First-principles data

## ZnGa2P4 (zinc gallium phosphide) in C2/c
r2SCAN results
energy of formation: -0.4 eV per atom

## KCrThS4 (potassium chromium thorium sulfide) in I4mm
r²SCAN+rVV10 results
mean electron mass: 0.34 electron masses

## CuLa2RbTeS3 in Cmcm
r2SCAN results
energy of formation: -1.8 eV per atom

## Ra2Ca2Hg in Immm
r²SCAN+rVV10 results
computed band gap: 0.0 eV

## Mg3ZnO4 in Cmmm
r²SCAN, averaged at 300 K results
mean hole mass: 3.39 mₑ

## calcite lutetium orthoborate in R-3c
r²SCAN, of the electrons alone, at long wavelengths results
refractive index: 1.806
birefringence: 0.080

## CoIrB2 (cobalt iridium boride) in Pmc21
r2SCAN results
volume: 9 Å³ per atom

## PbCsClF2 in P3m1
PBEsol results
net moment: 0.0 μB per atom

## LuAuS2 (lutetium gold sulfide) in Pnma
r2SCAN results
computed band gap: 2.3 eV

## HgLi2SBr2 in Cmc21
r²SCAN+rVV10 results
net moment: 0.0 μB per atom

## Sr-Pd-Zn compound SrPdZn in Pnma
r²SCAN, for the best-conducting or the mean polarisation results
energy of the lowest plasmon for the best-conducting or the mean polarisation: 6.70 eV

## Na7SbS6 in R3, gap: HSE06, wavelength: 480, thickness: 500
r2SCAN results
computed Kane energy of the transition across the least direct gap: 0.24 eV

## Ag-Al compound Ag3Al in Fm-3m
r2SCAN results
density: 8.72 g/cm³
energy above competing phases: 51 meV/atom
cohesive energy: 3.06 eV/atom
states at Fermi level: 0.25 per eV per atom
measured: Ag3Al (Mn type (cP20), P4332): density = 8.7 g/cm³

## Li-Ir-Pd compound Li2IrPd in R-3m
r2SCAN results
volume: 13 Å³ per atom

## ZnMn13Si21P in C2
r2SCAN results
energy of formation: -0.2 eV per atom

## Hg3O in C2/c
rev-vdW-DF2 results
volume: 25 Å³ per atom

## BiAgSeS in Pmn21
r²SCAN+D4 results
depth of the polar well: 4.7 meV per atom
barrier to reversing the polarisation: 4.7 meV per atom

## Ba2La2Sb3 (barium lanthanum antimonide) in I213
r2SCAN results
largest atomic moment: 0.21 μB
magnetisation: 0.04 T
size of the spin polarisation at Fermi level: 81 %
lead of parallel spins over the best other order: 17 meV per magnetic atom

## SbSeCl in P21/m
r²SCAN+D4 results
energy of formation: -0.6 eV per atom

## Hf2TlS (hafnium thallium sulfide) in P-6m2
r2SCAN results
density: 12.32 g/cm³
energy above competing phases: 77 meV/atom
cohesive energy: 5.24 eV/atom
states at Fermi level: 0.46 per eV per atom

## calcium zirconium hexafluoride (CaZrF6) in P42/m
r2SCAN results
net moment: 0.0 μB per atom

## CsNaHfF6 in P63mc
r²SCAN+rVV10 results
energy of formation: -3.7 eV per atom

## La4YTh in P63/mmc
r2SCAN results
energy of formation: 0.0 eV per atom

## SiCH2Br2 in Ama2
r²SCAN+rVV10 results
highest vibration at Γ, without the longitudinal shift: 3056 cm⁻¹
strongest Raman line between 120 and 400 cm⁻¹: 344 cm⁻¹
scattering efficiency of the strongest Raman line between 120 and 400 cm⁻¹: 215.6 10⁻⁹ per cm and steradian
scattering efficiency of all the Raman lines between 120 and 400 cm⁻¹, longitudinal ones aside: 355.9 10⁻⁹ per cm and steradian
share of the strongest Raman line between 120 and 400 cm⁻¹ in the spectrum's area: 31 %

## Bi2ScO4I in P4/mmm
r2SCAN results
density: 7.74 g/cm³
energy above competing phases: 56 meV/atom
cohesive energy: 4.63 eV/atom

## calcium monophosphide (CaP) in Fm-3m, wavelength: 800, thickness: 10
PBEsol results
least plasma energy over polarisations: 4.39 eV
width of the clear window above the lowest plasmon: 0.00 eV
reflectance at 800 nm: 67 %
plasmonic quality −ε1/ε2 at 800 nm: 0.93
lightness L*: 76
redness a*: 23

## Cs3CdBr5 (cesium cadmium bromide) in I4/mcm
HSE06 results
computed band gap: 4.3 eV

## Ti-Tc compound TiTc2 in I4/mmm
r2SCAN results
net moment: 0.0 μB per atom

## Na5TiNb3O12 in P3
PBEsol results
density: 4.15 g/cm³

## RaAgO2 in P4/mmm
r2SCAN results
logarithmic mean energy of the phonons that couple in r2SCAN: 29.7 meV
London penetration depth without defects in r2SCAN: 56 nm
coherence length without defects in r2SCAN: 3342 nm
product of λ and the phonons' mean square energy in r2SCAN: 422 meV²

## K2RhInH6 (potassium rhodium indium hydride) in R-3m
HSE06 results
computed band gap: 0.6 eV

## Hg-Tl compound Hg3Tl7 in P63mc
r2SCAN results
volume: 30 Å³ per atom